Task: estimate the LDA result for B4P3Sb (space group Amm2, #38).
Answer: formation energy -0.14 eV/atom

Q: What does MS2 give for B5PBi2Sb2 (space group Imm2, #44)?
A: The formation energy is 0.49 eV/atom.

Q: What does LDA give for C7H7IN2O (space group P-1) (remark: doubtful: it includes the strain energy of another functional's geometry)?
A: The formation energy is -0.29 eV/atom.

Q: What does SevenNet-0+D3(BJ) (machine-learned potential) give for ordered GaTe0.5Se0.5 (space group P3m1, #156)?
A: The formation energy is -0.43 eV/atom.

Task: estimate the PBEsol result for Fe6Si (space group R-3m, #166).
Answer: formation energy -0.22 eV/atom

Task: estimate the vdW-DF-cx result for Ir2BC (space group P-6m2) (remark: doubtful: it includes the strain energy of another functional's geometry).
Answer: formation energy 0.44 eV/atom

Task: estimate the HSE06 result for Sr2Ti2SnO8 (space group C2/m, #12).
Answer: formation energy -2.86 eV/atom

Q: What does LDA give for CsCuSe (space group Cmcm, #63) (remark: doubtful: it includes the strain energy of another functional's geometry)?
A: The formation energy is -0.68 eV/atom.

Task: estimate the r2SCAN result for In4Al2N3Sb3 (space group P3m1, #156).
Answer: formation energy -0.07 eV/atom

Q: What does SevenNet-l3i5 (machine-learned potential) give for La2PtSb2 (space group P63/mmc, #194)?
A: The formation energy is -1.23 eV/atom.

Q: What does SevenNet-0 (machine-learned potential) give for ZnGa2HfO6 (space group P-6m2, #187) (remark: doubtful: it includes the strain energy of another functional's geometry)?
A: The formation energy is -1.93 eV/atom.

Task: estimate the PBEsol result for IrCoIn2 (space group P4/mmm).
Answer: formation energy 0.01 eV/atom

Task: estimate the PBEsol+D3(BJ) result for CaCu2SiTe3S (space group Pc, #7).
Answer: formation energy -0.42 eV/atom

Task: estimate the PBEsol+D3(BJ) result for Cu3PO4 (space group P-43m, #215).
Answer: formation energy -0.99 eV/atom

Q: What does PBEsol give for TiCr2AlC2 (space group P63/mmc, #194)?
A: The formation energy is -0.46 eV/atom.

Q: What does PET-MAD-S 1.6 (machine-learned potential) give for Au6SnBi (space group Pmm2) (remark: doubtful: it relaxed to a cell whose proportions differ from the given one's by over 8%)?
A: The formation energy is 0.03 eV/atom.

Task: estimate the rMS-RPBEl result for ordered Fe3Ga0.5In0.5 (space group P4/mmm, #123).
Answer: formation energy -0.04 eV/atom

Q: What does r2SCAN+rVV10 give for V7Ir (space group I4/mmm, #139)?
A: The formation energy is -0.31 eV/atom.

Q: What does SCAN give for Pt2B (space group P63/mmc, #194) (remark: doubtful: it includes the strain energy of another functional's geometry)?
A: The formation energy is -0.24 eV/atom.

Task: estimate the LDA result for Sn3Zn2SeTe4 (space group R3m, #160) (remark: doubtful: it includes the strain energy of another functional's geometry).
Answer: formation energy -0.24 eV/atom

Q: What does MACE-MPA-0 (machine-learned potential) give for Cd3Hg2ZnSe6 (space group P3m1, #156)?
A: The formation energy is -0.50 eV/atom.

Task: estimate the PBEsol result for CsNa2Bi (space group R3m, #160).
Answer: formation energy -0.36 eV/atom

Task: estimate the r2SCAN+D3(BJ) result for C12H16Cl2AuN4O2 (space group P-1, #2) (remark: doubtful: a missing or small moment may come from starting with too little spin, or none).
Answer: formation energy -0.20 eV/atom

Q: What does SevenNet-l3i5 (machine-learned potential) give for NaLiCuF6 (space group P-31c)?
A: The formation energy is -1.99 eV/atom.

Task: estimate the PBEsol result for Al2ZrO5 (space group Cmcm, #63).
Answer: formation energy -3.16 eV/atom

Task: estimate the HSE06 result for Zn3Pb5S8 (space group Pm, #6).
Answer: formation energy -0.57 eV/atom

Q: What does r2SCAN give for In4GaN2As3 (space group Cm)?
A: The formation energy is -0.13 eV/atom.

Q: What does HSE06 give for La3Cu2Ga2 (space group C2/m, #12)?
A: The formation energy is -0.45 eV/atom.

Q: What does HSE06 give for PbGeTeO6 (space group P312)?
A: The formation energy is -1.37 eV/atom.

Task: estimate the LDA result for C14H12N2Se4 (space group P-1, #2) (remark: doubtful: it includes the strain energy of another functional's geometry).
Answer: formation energy 0.09 eV/atom

Q: What does r2SCAN give for CrPd5Te (space group P4/mmm)?
A: The formation energy is -0.23 eV/atom.

Task: estimate the BEEF-vdW result for Rh3Co5 (space group Pmm2, #25) (remark: doubtful: it includes the strain energy of another functional's geometry).
Answer: formation energy 0.07 eV/atom